DFT results

* Al₂PAs (No. 31), neutral As_P, 32 atoms/cell: DFT-PBE calculated widest gap in the density of states around EF 1.421 eV, calculated energy separation between the highest filled and lowest empty states 1.421 eV
* Fe₄TeSeO₁₂ (No. 65): DFT-PBEsol V/N 9.5 Å3/atom